First-principles data

At the PBEsol with a finer k-mesh on r2SCAN+rVV10 geometries level, a hexagonal wurtzite AlN(0001) slab between the Ti-terminated (111) surfaces of two TiN electrodes shorted together (8 cation planes thick, rock-salt TiN strained to fit the film, abrupt single-domain model, with 1/3 N added for each outermost cation at its top interface, polarized toward the top interface) (remark: not checked against measurements; includes any change in the interface's reconstruction) shows a nitridation energy of the stoichiometric interface (relative to N2 at 0 K, uncorrected) of -1.86 eV per N added.